## Ca3C3Br2 (Cmcm, #63)
r2SCAN meta-GGA results
density: 3.29 g/cc
E_hull (compound itself excluded from the hull): -15 meV per atom
cohesion energy: 5.03 eV atom⁻¹

## rucklidgeite (PbBi2Te4) (R-3m)
vdW-DF-cx results
density: 7.99 g/cc
E_hull (compound itself excluded from the hull): -4 meV per atom
measured: density = 7.93 g/cm³ (trigonal, X-ray density)

## ErCoAl (Amm2, #38)
r2SCAN meta-GGA results
density: 8.15 g/cc
E_hull (compound itself excluded from the hull): 50 meV per atom
density of states at the Fermi energy: 0.53 per eV per atom

## CsCu2Cl3 (Cmcm)
r²SCAN+rVV10 results
density: 4.15 g/cc
E_hull (compound itself excluded from the hull): 31 meV per atom
cohesion energy: 3.37 eV atom⁻¹

## Ti5Si3C (P6_3/mcm, #193)
r2SCAN meta-GGA results
density: 4.50 g/cc
E_hull (compound itself excluded from the hull): -9 meV per atom
cohesion energy: 5.88 eV atom⁻¹
density of states at the Fermi energy: 0.57 per eV per atom

## TlScSe2 (R-3m)
r²SCAN+rVV10 results
density: 6.59 g/cc
E_hull (compound itself excluded from the hull): -45 meV per atom
cohesion energy: 4.45 eV atom⁻¹

## LaMg2Bi2 (P-3m1)
r2SCAN meta-GGA results
density: 6.50 g/cc
E_hull (compound itself excluded from the hull): 51 meV per atom
cohesion energy: 3.03 eV atom⁻¹
density of states at the Fermi energy: 0.52 per eV per atom

## Mg3Se2S (P-3m1, #164)
r2SCAN meta-GGA results
density: 3.73 g/cc
E_hull (compound itself excluded from the hull): 19 meV per atom
cohesion energy: 3.71 eV atom⁻¹